{"compound": "HfZr5N6", "space_group": "C2/m", "method": "DFT-PBE", "unit-cell parameter a [Å]": 14.14, "unit-cell parameter b [Å]": 3.243, "length of lattice vector c [Å]": 6.483, "density [g/cm3]": 8.245, "average nearest-neighbor distance [Å]": 2.273, "cell angle beta (conventional cell) [degrees]": 103.2}
{"compound": "GeBi2Te4", "space_group": "R3m", "system": "As_Te defect (next to 6 Bi), 25% As-doped", "method": "r2SCAN+rVV10", "unit-cell parameter a [Å]": 4.184, "length of lattice vector c [Å]": 41.12, "⟨d_NN⟩ (dopant site, 6-fold coordination) [Å]": 2.986, "relative change in volume per atom [%]": -9.027}
{"compound": "ordered AlP0.75As0.25", "space_group": "R3m", "method": "DFT-PBE", "unit-cell parameter a [Å]": 3.932, "length of lattice vector c [Å]": 38.54, "density [g/cm3]": 2.663, "average nearest-neighbor distance [Å]": 2.393, "shortest nearest-neighbor distance [Å]": 2.384}
{"compound": "ordered In0.5Ga0.5As", "space_group": "P3m1", "method": "DFT-PBE", "unit-cell parameter a [Å]": 4.210, "length of lattice vector c [Å]": 6.954}